First-principles data

DFT-r2SCAN run on ordered Cd0.5Zn0.5O (R3m, #160), P on the O site (next to 1 Cd and 3 Zn), 7.14% P substitution finished: largest local spin magnetic moment μ_spin = 0.266 Bohr magnetons
DFT-PBEsol run on ordered MnS0.5Se0.5 (R-3m, #166) finished: largest local spin magnetic moment μ_spin = 4.013 Bohr magnetons
DFT (LDA) run on ordered Hf0.25Ti0.75O2 (C222, #21), N on the O site (site 2 of 3), on 1 of 24 sublattice sites finished: largest local spin magnetic moment μ_spin = 0.688 Bohr magnetons
DFT-HSE06 run on TiV3O8 (C2/m, #12) finished: largest local spin magnetic moment μ_spin = 0.821 Bohr magnetons